## β-Si3N4, O_i defect, net spin 1 μB at charge +1 and 0 μB at charge 0, in a metastable form at charge 0
DD-r2SCAN results
remark: such values missed their lab check
emission width at 0 K (electron capture at charge +1): 0.73 eV

## wurtzite GaN (space group P63mc), vacancy of Ga, net spin 0 μB at charge +1 and 1 μB at charge 0, in a metastable form at charge 0
HSE results
remark: the spin is unsure; may be a broken-symmetry spin state; such values missed their lab check
emission width at 0 K (electron capture at charge +1): 0.31 eV

## monoclinic HfO2 (space group P21/c), F_O–V_O center, on the O site with 4 Hf neighbours at a mean 2.20 Å and the O site with 3 Hf neighbours at a mean 2.08 Å, net spin 1 μB at charge +2 and 0 μB at charge +1, in a metastable form at charge +2
HISS results
remark: the pair isn't bound at some charges; such values missed their lab check
emission width at 0 K (electron capture at charge +2): 0.50 eV

## 4H-SiC, Ir_Si defect, on the hexagonal site of Si, net spin 0 μB at charge +1 and 1 μB at charge 0
HISS results
remark: such values missed their lab check
emission width at 0 K (electron capture at charge +1): 0.39 eV
emission width at 0 K (hole capture at charge 0): 0.39 eV

## Si, In_Si–V_Si center, net spin 0 μB at charge +1 and 1 μB at charge 0
HISS results
remark: it has rearranged away from the named sites; such values missed their lab check
emission width at 0 K (electron capture at charge +1): 0.07 eV
emission width at 0 K (hole capture at charge 0): 0.08 eV

## InGaZnO4 (space group P2/m), vacancy of Ga next to interstitial H, with its cations ordered, net spin 1 μB at charge -1 and 0 μB at charge -2
HISS results
remark: one charge is never the lowest (negative U); such values missed their lab check
emission width at 0 K (electron capture at charge -1): 0.50 eV
emission width at 0 K (hole capture at charge -2): 0.41 eV

## α-quartz SiO2 (space group P3221), Ir on Si's site, net spin 2 μB at charge +1 and 3 μB at charge 0, in a metastable form at charge +1
DD-r2SCAN results
remark: such values missed their lab check
emission width at 0 K (electron capture at charge +1): 0.59 eV
emission width at 0 K (hole capture at charge 0): 0.57 eV